DFT results

| formula | space group | system | theory | result |
|---|---|---|---|---|
| Ge4C | R3m | - | HSE06 | volume 18 Å³/atom |
| Sn4SiGe3 | Cm | -0.5% uniaxial strain along [001] | r2SCAN+rVV10 | ΔE vs. the undeformed cell 0.202 meV/atom; uniaxial stress (tension positive) -0.448 GPa |
| V2Ni | Fmmm | +2% biaxial strain in the (010) plane, other dimensions held | PET-OMat-S (machine-learned potential) | lowest q = 0 optical phonon frequency ν_opt (minus sign if imaginary) 125.8 cm⁻¹ |
| ordered Cs0.75Rb0.25I | Cmmm, No. 65 | fixed Cs3RbBr4 cell | r2SCAN | ε∞ (isotropic average) 2.961; n_avg (long-wavelength limit, mean over directions) 1.721 |